First-principles data

An ordered monolayer of the alcohol C4H10O (R-OH → RO* + H*, R = butyl, H* on a surface anion) on alpha-phase Al2O3 with a clean exposed (1-102) plane (2.74 molecules/nm², 2 per cell) was studied in rev-vdW-DF2 (remark: this kind of calculation missed its lab check; protons moved, so the layer isn't quite the equation's product), where its film thickness from the topmost atom of the uncoated substrate to the topmost atom of the monolayer, ignoring hydrogen equals 3.0 angstrom. Within rev-vdW-DF2, an ordered monolayer of the phosphonic acid C10H6F17O3P (R-PO(OH)2 → RPO3* + H2, R = 1H,1H,2H,2H-perfluorodecyl) on bare Ag(111) (3.47 molecules per nm², 1 per cell) (remark: this kind of calculation missed its lab check) is found to have a film thickness from the topmost atom of the uncoated substrate to the topmost atom of the monolayer, ignoring hydrogen of 15.6 angstrom. An ordered monolayer of the alcohol C12H26O (R-OH → RO* + H*, R = dodecyl, H* on a surface anion) on clean wurtzite ZnO(10-10) (4.47 molecules/nm², 3 per cell) was studied in rev-vdW-DF2 (remark: this kind of calculation missed its lab check; protons moved, so the layer isn't quite the equation's product), where its film thickness from the topmost atom of the uncoated substrate to the topmost atom of the monolayer, ignoring hydrogen equals 13.3 angstrom. Within rev-vdW-DF2, an ordered monolayer of C6H6O (R-OH → RO* + H*, R = phenyl, H* on a surface anion) on pristine (10-10) face of GaN (3.04 molecules/nm², 1 per cell) (remark: this kind of calculation missed its lab check) is found to have a film thickness from the topmost atom of the uncoated substrate to the topmost atom of the monolayer, ignoring hydrogen of 3.8 angstrom. Within rev-vdW-DF2, an ordered monolayer of the carboxylic acid C19H38O2 (R-COOH → RCOO* + H*, R = octadecyl, H* on a surface anion) on clean hexagonal La2O3(0001) (3.74 molecules/nm², 2 per cell) (remark: this kind of calculation missed its lab check; includes a rearrangement of the surface) is found to have a film thickness from the topmost atom of the uncoated substrate to the topmost atom of the monolayer, ignoring hydrogen of 16.4 angstrom. An ordered monolayer of the phosphonic acid C11H25O4P (R-PO(OH)2 → RPO3H* + ½ H2, R = 11-hydroxyundecyl) on bare Ir(111) (4.49 molecules per nm², 2 per cell) was studied in rev-vdW-DF2 (remark: this kind of calculation missed its lab check), where its film thickness from the topmost atom of the uncoated substrate to the topmost atom of the monolayer, ignoring hydrogen equals 15.4 angstrom. Within rev-vdW-DF2, an ordered monolayer of the aminosilane C22H49NSi (O-H* + R-SiMe2(NMe2) → O-SiMe2R* + HNMe2, R = octadecyl) on hydroxylated rutile SnO2(110), with 4.7 terminal OH and 4.7 bridging OH per nm² (3.11 molecules/nm², 2 per cell) (remark: this kind of calculation missed its lab check; sensitive to the slab's thickness) is found to have a film thickness from the topmost atom of the uncoated substrate to the topmost atom of the monolayer, ignoring hydrogen of 15.4 angstrom. Within rev-vdW-DF2, an ordered monolayer of the thiol C10H5F17S (R-SH → RS* + H*, R = 1H,1H,2H,2H-perfluorodecyl, H* on a surface anion) on bare monoclinic ZrO2(001) substrate (3.73 molecules/nm², 1 per cell) (remark: this kind of calculation missed its lab check) is found to have a film thickness from the topmost atom of the uncoated substrate to the topmost atom of the monolayer, ignoring hydrogen of 13.8 angstrom. An ordered monolayer of the amine C4H11N (R-NH2 → RNH2*, R = butyl) on bare Ti(0001) (3.85 molecules per nm², 2 per cell) was studied in rev-vdW-DF2 (remark: this kind of calculation missed its lab check; r2SCAN+rVV10's magnetism here may be an artefact; without spin, though the layer may be magnetic), where its film thickness from the topmost atom of the uncoated substrate to the topmost atom of the monolayer, ignoring hydrogen equals 5.6 angstrom. An ordered monolayer of the carboxylic acid C5H10O2 (R-COOH → RCOO* + ½ H2, R = butyl) on adsorbate-free Ni(111) surface (4.81 molecules/nm², 1 per cell) was studied in rev-vdW-DF2 (remark: this kind of calculation missed its lab check), where its film thickness from the topmost atom of the uncoated substrate to the topmost atom of the monolayer, ignoring hydrogen equals 7.1 angstrom.